Calculated properties

Task: estimate the rev-vdW-DF2 result for PhEt adsorbed on Mo(110) precovered with 8.0 O per nm² (1.12 nm² cell, PhEt: ethylbenzene) (remark: the layer rearranges into a higher form than its reference, and a lower one may exist).
Answer: net Bader charge of the adsorbate -0.60 e, ΔΦ (after minus before adsorption) -0.75 eV and highest harmonic vibrational frequency of the adsorbate 3079 1/cm

Q: What does HSE06 on r2SCAN geometries give for an O atom (bonded to 3 In and 1 Zn; 3.24 Å from the defect) at interstitial H (charge +1; as a hydroxyl; nearest metals Zn at 2.3 Å, In at 2.4 Å, Ga at 2.5 Å, Zn at 2.7 Å and In at 3.0 Å) in amorphous In-Ga-Zn oxide (In:Ga:Zn = 4:2:3) (remark: such values missed their lab check; a learned potential made the glass; includes a lasting rearrangement of the glass)?
A: The ¹⁷O C_Q is 2.72 MHz.

Task: estimate the r2SCAN+rVV10 result for NH3 on clean GaP(110) (molecular adsorption, coverage 0.80 nm⁻²).
Answer: net Bader charge of the adsorbate 0.10 e and change in vacuum level on adsorption -0.61 eV

Q: What does DFT-r2SCAN give for an O atom (bonded to 1 In and 3 Zn; 2.63 Å from the defect) at an O vacancy holding two H (charge 0; as two H on metals; the missing O was bonded to 3 Ga; nearest metals Ga at 1.6 Å, Ga at 2.1 Å, Ga at 2.8 Å, Ga at 2.9 Å and Zn at 3.3 Å) in InGaZnO4 (amorphous, quench rate = 3 K/ps) (remark: such values missed their lab check; a learned potential made the glass; includes a lasting rearrangement of the glass)?
A: The ¹⁷O C_Q is -1.53 MHz and the asymmetry parameter η of the electric field gradient tensor is 0.71.

Q: What does DD-PBE0 give for the fluorine-on-oxygen substitutional defect in amorphous indium-gallium-zinc oxide (In:Ga:Zn molar ratio of 1:3:2) (O site, d(Ga–O) = 1.84, 1.85 Å and d(Zn–O) = 1.99 Å in the defect-free cell) (remark: a learned potential made the glass; not checked against measurements; one site in one model; the ion has left its site, so it's more like an interstitial near a neutral vacancy)?
A: The (1+/1−) defect level below the bottom of the conduction band is 0.27 eV.

Q: What does PBE0-D3(BJ)/SMD//B3LYP-D4 with 12 explicit outer waters give for the aqueous equilibrium [In(H2O)6]³⁺ + C2H2N3⁻ ⇌ [In(C2H3N3)(OH)(H2O)4]²⁺ + H2O (ligand, in any protonation state: 1,2,4-triazole) (remark: the same calculation in ωB97M-V/SMD missed its lab check; the method's mean absolute error on like measurements is 2.2 log units)?
A: The common logarithm of the equilibrium binding constant at 25 °C is 7.4.

Q: What does ωB97X-D3(BJ) give for gaseous Bi(OMe) (name: methoxobismuth)?
A: The ZPE is 1.112 eV, the lowest harmonic vibrational frequency is 102 1/cm and the maximum harmonic wavenumber ν̃_max is 3098 1/cm.

Task: estimate the TASK on r2SCAN geometries result for ZnO:Sc (P63mc, [Sc] = 2.6×10²¹ cm⁻³, 6.25% of Zn sites) (periodically repeated neutral dopants, lattice constants fixed at the undoped r2SCAN values, no SOC) (remark: not checked against measurements).
Answer: E_F − E_C (rigid-band approximation, undoped host at the same electron concentration) 1.711 eV and density of states at the Fermi energy for a rigid-band model of the pristine host with equal electron density 3.2e+21 per eV per cm³

Task: estimate the HSE06 on r2SCAN+rVV10 geometries result for barium-doped HfO2 in the polar Pca2_1 phase, Ba on 3.12% of cation sites with compensating V_O on 1.56% of O sites (epitaxially strained to the (001) plane of the polar phase at +1% biaxial strain, in its own lowest-energy orientation, single Hf31BaO63 SQS) (remark: not checked against measurements).
Answer: offset of the highest occupied level from that of the polar Pca2_1 film, aligned at the anions -0.01 eV and CBO with respect to the polar Pca21 film, aligned at the anions 0.07 eV

Task: estimate the r2SCAN+rVV10//rev-vdW-DF2 result for an adlayer of CH3 on Si-terminated Mo5Si3(110) (1.01 nm² cell) (remark: not checked against measurements).
Answer: ΔE_ads per adsorbate (mean, 1.0 nm^-2, negative = exothermic) -2.26 eV, ΔE_ads per adsorbate (mean, 3.0 nm^-2, negative = exothermic) -2.25 eV, ΔE_ads per adsorbate (mean, 6.0 nm^-2, negative = exothermic) -2.23 eV, ΔE_ads per adsorbate (mean, 7.0 nm^-2, negative = exothermic) -2.17 eV, ΔE_ads per adsorbate (mean, 9.0 nm^-2, negative = exothermic) -2.05 eV and ΔE_ads per adsorbate (mean, 9.9 nm^-2, negative = exothermic) -1.90 eV

Task: estimate the scalar-relativistic Hartree-Fock result for the isolated neutral N–Rb diatomic system (lowest-lying state found, measured from the free-atom dissociation limit) (remark: not checked against measurements).
Answer: interatomic potential energy U(r) at r = 1 Å 46.68 eV, interatomic potential energy U(r) at r = 1.1 Å 29.24 eV, interatomic potential energy U(r) at r = 1.2 Å 19.10 eV, interatomic potential energy U(r) at r = 1.3 Å 13.21 eV, interatomic potential energy U(r) at r = 1.4 Å 9.735 eV and interatomic potential energy U(r) at r = 1.5 Å 7.574 eV

Q: What does r2SCAN-D4//ωB97X-D3(BJ) give for vapor-phase SnCl3(NiPr2) splitting into neutral SnCl3 and NiPr2 fragments (remark: not checked against measurements)?
A: The BDE(0 K) is 2.19 eV.